- BaMn2O6 (space group P4/mmm, #123): DFT (r2SCAN) volume 12 Å³/atom
- Mg3MoN4 (space group P2/c, #13): hybrid DFT (HSE06) computed least direct gap 2.13 eV
- As4Te4 (space group P21/c, #14): r²SCAN+rVV10 net magnetic moment 0.0 μB/atom
- Ir2MnSn (space group I-4m2): DFT (r2SCAN) bulk modulus 200 GPa
- Y3SnB (space group Pm-3m, #221): r²SCAN+rVV10 net magnetic moment 0.0 μB/atom
- Sr8Ni4O15 (space group C2/m, #12): DFT (r2SCAN) states at Fermi level 0.162 per eV per atom
- Ru3AlSb4 (space group P2/m, #10), no spin: r²SCAN+rVV10 density 8.79 g/cm³, cohesive energy 4.72 eV/atom, states at Fermi level 0.186 per eV per atom
- LaAu2InO4 (space group P4mm, #99): DFT (r2SCAN) density 9.20 g/cm³, energy above competing phases 350 meV/atom, cohesive energy 4.56 eV/atom, states at Fermi level 0.11 per eV per atom
- CaCu3Re4O12 (space group Im-3, #204): r²SCAN+U net moment per magnetic atom with spins free to turn 0.00 μB
- (112)-oriented ZrNbFe2Co2AlSn surface (space group P-4m2, #115): r²SCAN+rVV10 work function 4.4 eV
- WNiBe (space group Pnma), (201) surface, no spin: DFT (r2SCAN) surface energy 3.5 J/m2
- CuFeRh2O5 (space group P63/mmc, #194): r²SCAN+U net magnetic moment 0.0 μB/atom
- Y2BiO5 (space group P-1, #2): r²SCAN+rVV10 formation energy -2.9 eV/atom
- MgHg3Te4 (space group P-43m): r²SCAN+rVV10 volume 34 Å³/atom
- CsCe2Cl6 (space group C2, #5): r²SCAN+U density 3.19 g/cm³
- WMo2N6 (space group P1, #1): DFT (r2SCAN) net magnetic moment 0.0 μB/atom